Calculated properties

Q: What does RPBE on r2SCAN geometries give for Ag substituting for Ru in amorphous Ru50Ti50 (average over sites) (remark: the same calculation in r2SCAN missed its lab check; a learned potential made the glass; only 2 sites gave a value; sites were chosen for an easy hop of the host's atom)?
A: The activation energy of the vacancy hop relative to that of Ru itself (difference in barriers minus vacancy binding) is -0.44 eV.